Computed values

crystal, symmetry, case, theory, remark, result
manganese carbodiimide, R-3m, "Ge substitutional on N, 1 out of 16", r²SCAN, -, net spin moment of the cell 1 μB; largest spin moment on one atom 4.375 μB
FeF3, I41/amd, "Pb substituting for Fe, 1 in 8", r²SCAN+rVV10, -, net spin moment of the cell 4 μB; largest spin moment on one atom 4.164 μB
CdZn5SSe5, P3m1, "In substitutional on Zn (site 1 of 5), 1 out of 15", r²SCAN+rVV10, "doubtful: the moment doesn't fit the electron count, so bands are partly filled on this k-mesh", net spin moment of the cell 0.875 μB; largest spin moment on one atom 0.208 μB
Ba3NiO4, R-3c, "Na substitutional on Ni, 1 out of 4", r²SCAN, -, net spin moment of the cell 7 μB
Ti3Si5C8, Pm, "N substitutional on C (site 3 of 8), 1 out of 16", r²SCAN+rVV10, -, net spin moment of the cell 1 μB; largest spin moment on one atom 0.109 μB
FrPbF3, R3c, "In substitutional on Pb, 1 out of 6", PBEsol+SOC, -, "net spin moment of the cell 0.973 μB; largest spin moment on one atom 0.367 μB; largest orbital moment on one atom, in size 0.007 μB"
Mn3B2O6, Pnnm, "F substituting for O (site 2 of 2), 1 in 24", r²SCAN+rVV10, not the ground state, net spin moment of the cell 59 μB; largest spin moment on one atom 4.416 μB
Li3BrI2, Imm2, "Se substituting for I, 1 in 18", r²SCAN+rVV10, -, net spin moment of the cell 1 μB; largest spin moment on one atom 0.562 μB